First-principles data

At the r2SCAN + transition-state theory with r2SCAN vibrations level, a Ni vacancy in dinickel silicide [#62] (remark: this method missed its lab check on diffusion in compounds) shows a log10 of the defect's own diffusion coefficient in cm²/s at 300 °C (along b) of -10.9.
According to PBEsol + transition-state theory with r2SCAN vibrations, the Lu vacancy on the Lu/Si-terminated (001) surface of CrB-type LuSi (unreconstructed) (remark: the same calculation in r2SCAN missed its lab check on pure metals' adatoms; a lower path may exist; this ideal face wouldn't be stable in equilibrium) has a log10 of the defect's own diffusion coefficient in cm²/s at 300 °C (across [100]) of -26.9, a log10 of the surface mass-transport diffusivity δD in cm³/s at 100 °C (across [100], stoichiometric crystal) of -62.9, a log10 of the surface mass-transport diffusivity δD in cm³/s at 300 °C (across [100], stoichiometric crystal) of -44.1 and a log10 of the surface mass-transport diffusivity δD in cm³/s at 400 °C (across [100], stoichiometric crystal) of -38.9.
At the r2SCAN + transition-state theory with r2SCAN vibrations level, paired Al and Lu vacancies in Al3 Lu1 [#221] (remark: this method missed its lab check on diffusion in compounds; a lower path may exist) shows a log10 of the defect's own diffusion coefficient in cm²/s at 300 °C of -19.1.
According to RPBE + transition-state theory with r2SCAN vibrations, the Si vacancy on Rh-terminated Pnma Rh2Si(100) (unreconstructed surface, lowest-energy termination) (remark: the same calculation in r2SCAN missed its lab check on pure metals' adatoms) has a log10 of the defect's own diffusion coefficient in cm²/s at 300 °C (across [010]) of -17.9, a log10 of the surface mass-transport diffusivity δD in cm³/s at 100 °C (across [010], stoichiometric crystal) of -43.2, a log10 of the surface mass-transport diffusivity δD in cm³/s at 300 °C (across [010], stoichiometric crystal) of -31.2 and a log10 of the surface mass-transport diffusivity δD in cm³/s at 400 °C (across [010], stoichiometric crystal) of -27.9.
At the RPBE + transition-state theory with r2SCAN vibrations level, interstitial Si in Ti5Si3 [P63/mcm] (remark: the same calculation in r2SCAN missed its lab check on diffusion in compounds; uses lower magnetic states in which it wasn't relaxed) shows a log10 of the defect's own diffusion coefficient in cm²/s at 300 °C (along c) of -21.0.
According to RPBE + transition-state theory with r2SCAN vibrations, the Si adatom on NiSi(101) (MnP prototype, Si-terminated) (lowest-energy surface reconstruction found within the (1×1) cell) (remark: the same calculation in r2SCAN missed its lab check on pure metals' adatoms; the barrier is too low for transition-state theory; this form of the face wouldn't be stable in equilibrium) has a log10 of the defect's own diffusion coefficient in cm²/s at 300 °C (along [010]) of -3.4.
According to r2SCAN + transition-state theory with r2SCAN vibrations, an Al vacancy in Al1 Cu1 [#12] (angle between the a and c axes of 125°) (remark: this method missed its lab check on diffusion in compounds; its lowest form is Cu vacancy plus Cu on Al's site) has a log10 of the defect's own diffusion coefficient in cm²/s at 300 °C (along a) of -11.1.
According to PBEsol + transition-state theory with r2SCAN vibrations, the Ca vacancy on Ca-terminated CrB-type CaSi(010) (ideal cut, lowest-energy termination) (remark: the same calculation in r2SCAN missed its lab check on pure metals' adatoms) has a log10 of the defect's own diffusion coefficient in cm²/s at 300 °C (along [001]) of -13.7, a log10 of the surface mass-transport diffusivity δD in cm³/s at 100 °C (along [001], stoichiometric crystal) of -40.7, a log10 of the surface mass-transport diffusivity δD in cm³/s at 300 °C (along [001], stoichiometric crystal) of -29.7 and a log10 of the surface mass-transport diffusivity δD in cm³/s at 400 °C (along [001], stoichiometric crystal) of -26.7.